Calculated properties

Crystal  Symmetry  Method  Result
YCrS3  Pnma  r²SCAN shifted to the HSE06 gap  static refractive index n(0) 3.01; high-frequency dielectric constant ε∞ 9.09; 589 nm refractive index 3.16; optical birefringence (λ → ∞) 0.113; optical birefringence at 589 nm 0.114; direct absorption onset at α = 1 μm⁻¹ 1.51 eV
Ca2TaN3  Cmce, No. 64  r²SCAN shifted to the HSE06 gap  static refractive index n(0) 2.37; high-frequency dielectric constant ε∞ 5.63; 589 nm refractive index 2.50; optical birefringence (λ → ∞) 0.091; optical birefringence at 589 nm 0.068; V-number 13
KTlUBr6  P-31c  r²SCAN+U shifted to the HSE06 gap  static refractive index n(0) 1.78; high-frequency dielectric constant ε∞ 3.16; 589 nm refractive index 1.82; optical birefringence (λ → ∞) 0.041; optical birefringence at 589 nm 0.047; V-number 23
LiURuO6  P-31c, No. 163  r²SCAN shifted to the HSE06 gap  static refractive index n(0) 2.73; high-frequency dielectric constant ε∞ 7.43; 589 nm refractive index 3.11; optical birefringence (λ → ∞) 0.184; optical birefringence at 589 nm 0.383; direct absorption onset at α = 1 μm⁻¹ 2.44 eV
BaPb2(BO3)2  P-3  r²SCAN+rVV10 shifted to the HSE06 gap  static refractive index n(0) 1.84; high-frequency dielectric constant ε∞ 3.39; 589 nm refractive index 1.89; optical birefringence (λ → ∞) 0.056; optical birefringence at 589 nm 0.064; V-number 25
C12H12O2  P21/c, No. 14  r²SCAN+rVV10 shifted to the HSE06 gap  static refractive index n(0) 1.86; high-frequency dielectric constant ε∞ 3.44; 589 nm refractive index 1.94; optical birefringence (λ → ∞) 0.234; optical birefringence at 589 nm 0.282; V-number 13
FrGdW2O8  C2/c  r²SCAN+U shifted to the HSE06 gap  static refractive index n(0) 2.11; high-frequency dielectric constant ε∞ 4.46; 589 nm refractive index 2.16; optical birefringence (λ → ∞) 0.055; optical birefringence at 589 nm 0.060; V-number 30
Rb2NiPd2S4  Fmmm, No. 69  r²SCAN shifted to the HSE06 gap  static refractive index n(0) 2.46; high-frequency dielectric constant ε∞ 6.05; 589 nm refractive index 2.79; optical birefringence (λ → ∞) 0.137; optical birefringence at 589 nm 0.121; direct absorption onset at α = 1 μm⁻¹ 2.38 eV
SrCr2F6  C2/m, No. 12  r²SCAN+U shifted to the HSE06 gap  static refractive index n(0) 1.48; high-frequency dielectric constant ε∞ 2.19; 589 nm refractive index 1.49; optical birefringence (λ → ∞) 0.017; optical birefringence at 589 nm 0.021; V-number 58
Bi3SeBr7  P3m1  r²SCAN+rVV10 shifted to the HSE06 gap  static refractive index n(0) 2.44; high-frequency dielectric constant ε∞ 5.96; 589 nm refractive index 2.63; optical birefringence (λ → ∞) 0.086; optical birefringence at 589 nm 0.114; V-number 9.6
Mg2BiH  Pnma  r²SCAN shifted to the HSE06 gap+SOC  static refractive index n(0) 3.61; high-frequency dielectric constant ε∞ 13.0; 589 nm refractive index 4.74; optical birefringence (λ → ∞) 0.236; optical birefringence at 589 nm 0.638; direct absorption onset at α = 1 μm⁻¹ 1.20 eV
NaLaEuH6  P3, No. 143  r²SCAN shifted to the HSE06 gap  static refractive index n(0) 2.18; high-frequency dielectric constant ε∞ 4.73; 589 nm refractive index 2.46; optical birefringence (λ → ∞) 0.008; optical birefringence at 589 nm 0.271; direct absorption onset at α = 1 μm⁻¹ 1.80 eV
K2IrH6  Fm-3m, No. 225  r²SCAN shifted to the HSE06 gap  static refractive index n(0) 1.70; high-frequency dielectric constant ε∞ 2.88; 589 nm refractive index 1.77; direct absorption onset at α = 1 μm⁻¹ 2.50 eV; calculated absorption onset energy minus bandgap 0.47 eV; direct absorption onset at α = 10 μm⁻¹ 2.58 eV
CrPaGe2O8  I-4m2, No. 119  r²SCAN+U shifted to the HSE06 gap  static refractive index n(0) 2.06; high-frequency dielectric constant ε∞ 4.24; 589 nm refractive index 2.13; optical birefringence (λ → ∞) 0.004; optical birefringence at 589 nm 0.021; V-number 17
Cs3Y3ZrSe8  R-3m  r²SCAN+rVV10 shifted to the HSE06 gap  static refractive index n(0) 2.33; high-frequency dielectric constant ε∞ 5.44; 589 nm refractive index 2.55; optical birefringence (λ → ∞) 0.133; optical birefringence at 589 nm 0.230; direct absorption onset at α = 1 μm⁻¹ 2.45 eV
HgCoNpO6  P-31c, No. 163  r²SCAN+U shifted to the HSE06 gap  static refractive index n(0) 2.46; high-frequency dielectric constant ε∞ 6.05; 589 nm refractive index 2.75; optical birefringence (λ → ∞) 0.214; optical birefringence at 589 nm 0.366; direct absorption onset at α = 1 μm⁻¹ 2.08 eV
CsBaAsSe4  P21/m, No. 11  r²SCAN+rVV10 shifted to the HSE06 gap  static refractive index n(0) 2.29; high-frequency dielectric constant ε∞ 5.23; 589 nm refractive index 2.53; optical birefringence (λ → ∞) 0.148; optical birefringence at 589 nm 0.382; direct absorption onset at α = 1 μm⁻¹ 1.98 eV
RbKUCl6  P-31c  r²SCAN+U shifted to the HSE06 gap  static refractive index n(0) 1.59; high-frequency dielectric constant ε∞ 2.52; 589 nm refractive index 1.61; optical birefringence (λ → ∞) 0.013; optical birefringence at 589 nm 0.015; V-number 37
RbKPb2As2  P3m1, No. 156  r²SCAN shifted to the HSE06 gap+SOC  static refractive index n(0) 3.40; high-frequency dielectric constant ε∞ 11.5; 589 nm refractive index 3.58; optical birefringence (λ → ∞) 0.631; optical birefringence at 589 nm 1.084; direct absorption onset at α = 1 μm⁻¹ 0.51 eV
Cr3H9S2O15  P1, No. 1  r²SCAN+U+rVV10 shifted to the HSE06 gap  static refractive index n(0) 1.73; high-frequency dielectric constant ε∞ 2.99; 589 nm refractive index 1.75; optical birefringence (λ → ∞) 0.029; optical birefringence at 589 nm 0.032; V-number 50
Zn(OH)F  Pnma, No. 62  r²SCAN shifted to the HSE06 gap  static refractive index n(0) 1.61; high-frequency dielectric constant ε∞ 2.58; 589 nm refractive index 1.62; optical birefringence (λ → ∞) 0.018; optical birefringence at 589 nm 0.022; V-number 65
delafossite AgFeO2  R-3m  r²SCAN+U shifted to the HSE06 gap  static refractive index n(0) 2.46; high-frequency dielectric constant ε∞ 6.07; 589 nm refractive index 2.66; optical birefringence (λ → ∞) 0.107; optical birefringence at 589 nm 0.154; direct absorption onset at α = 1 μm⁻¹ 2.79 eV
CsNa2InBr6  R3, No. 146  r²SCAN+rVV10 shifted to the HSE06 gap  static refractive index n(0) 1.79; high-frequency dielectric constant ε∞ 3.20; 589 nm refractive index 1.84; optical birefringence (λ → ∞) 0.002; optical birefringence at 589 nm 0.003; V-number 23
LaSe2F  Cm  r²SCAN shifted to the HSE06 gap  static refractive index n(0) 2.59; high-frequency dielectric constant ε∞ 6.73; 589 nm refractive index 2.86; optical birefringence (λ → ∞) 0.480; optical birefringence at 589 nm 0.864; direct absorption onset at α = 1 μm⁻¹ 1.70 eV